Computed values

With MACE-MPA-0 (machine-learned potential), we obtain for Li2CdSiSe3Te (space group Cm) a formation enthalpy of -0.74 eV atom⁻¹.
With HISS, we obtain for Au₇Al (space group No. 2) an average DOS within approximately ±0.2 eV of the Fermi level of 0.227 states/eV per atom.
Calculations on Ir4Mg3Si (space group I4/mmm) with PET-MAD-S 1.6 (machine-learned potential) yield an elastic stiffness constant C44 of 104.6 GPa, a Poisson's ratio (Hill) of 0.253, a longitudinal sound velocity v_l (polycrystalline) of 4.922 km s⁻¹, a transverse wave speed c_T in a polycrystalline solid of 2.830 km s⁻¹ and a θ_D from elastic constants of 388.2 K.
With HSE06, we obtain for LaPd5 (space group F-43m) a min. optical phonon freq. at Γ (imag. as negative) of 42.06 cm-1.
Calculations on Ti4S2Te3Se3 (space group Pm) with HSE06 yield a computed electronic band gap of 0.55 eV.
With BLYP, we obtain for HfAuNi₄ (space group No. 216) a computed electronic band gap of 0.00 eV.
Calculations on HfO (space group No. 189) (uniaxial [11-20] strain of -1%) with r2SCAN yield an average DOS within approximately ±0.2 eV of the Fermi level of 0.016 states/eV per atom, an E_strained − E_unstrained of 1.296 meV per atom and a uniaxial stress (tension positive) of -3.363 GPa.
Calculations on BaAl₂PbO₆ (space group No. 148) with vdW-DF2 (remark: doubtful) yield an orientationally averaged effective hole mass (harmonic average) of 2.795 m₀.
With r2SCAN, we obtain for La₂Sc₂In₂O (space group No. 139) (remark: doubtful: the average over energy may be far from the value at the Fermi level itself, and can even change the other way) an average DOS within approximately ±0.2 eV of the Fermi level of 0.454 states/eV per atom.
Calculations on Fe6InSb (space group P4/mmm) (+3.6% biaxial strain in the (001) plane) with PBEsol yield a unit-cell edge length a of 3.875 Å, a length of lattice vector c of 7.082 Å, a crystal density of 8.927 g cm⁻³, a mean distance to the closest neighbouring atom of 2.620 Å, a shortest Fe–X distance (X in the first shell) of 2.616 Å and a longest Fe–neighbour distance in the first coordination sphere of 2.740 Å.
With CHGNet 0.3.0+D3(BJ) (machine-learned potential), we obtain for GePBr (space group No. 186) (at 2 GPa) a min. optical phonon freq. at Γ (imag. as negative) of 18.43 cm-1.
Calculations on Ta₇Co₆ mu phase (-1% isotropic strain within the (0001) plane) with r2SCAN yield an atomic volume of 13.9 A^3/atom.
With HISS, we obtain for Na₂IrF₆ (space group No. 162) (at 5 GPa) a largest atomic spin magnetic moment of 0.650 μB.
With LDA, we obtain for LiBa₂O₆Br (space group No. 225) a bulk modulus K of 108 GPa.
With optB88-vdW, we obtain for Ti₃Pd₅ (space group No. 123) (uniaxial [100] strain of +1.2%) an average DOS within approximately ±0.2 eV of the Fermi level of 0.706 states/eV per atom.
Calculations on NbPSe (space group No. 129) with r2SCAN yield a min. optical phonon freq. at Γ (imag. as negative) of 64.30 cm-1.